transition-state theory on optB88-vdW//r2SCAN+rVV10 (no better than guessing on published processes) predicts that the initial uptake of methoxo(methyl)bis(methylcyclopentadienyl)hafnium with no inhibitor on clean Cu(111) vs. SiOCH modelled as methylated a-SiO$_2$ with 2.8 Si-CH$_3$/nm² and 1.4 OH/nm² (at 10 Pa precursor) (remark: r2SCAN+rVV10 missed its lab check on sticking probabilities; first steps on ideal surfaces, not a film's selectivity; one patch of a glass that a learned potential made; the limits are for a further step that takes 1 s or no time; the slab may have a lower form; this approach missed its lab check on selectivity; uptake on Cu(111) may be too high) has a lower bound on the base-10 logarithm of the uptake rate on Cu(111) relative to SiOCH at 150 °C of -10.1, a lower bound on the base-10 logarithm of the uptake rate on Cu(111) relative to SiOCH at 250 °C of -8.5, a lower bound on the base-10 logarithm of the uptake rate on Cu(111) relative to SiOCH at 350 °C of -6.9, a maximum log10 ratio of uptake rates, Cu(111) over SiOCH, at 150 °C (upper bound) of -1.9, a maximum log10 ratio of uptake rates, Cu(111) over SiOCH, at 250 °C (upper bound) of -1.8 and a maximum log10 ratio of uptake rates, Cu(111) over SiOCH, at 350 °C (upper bound) of -1.4.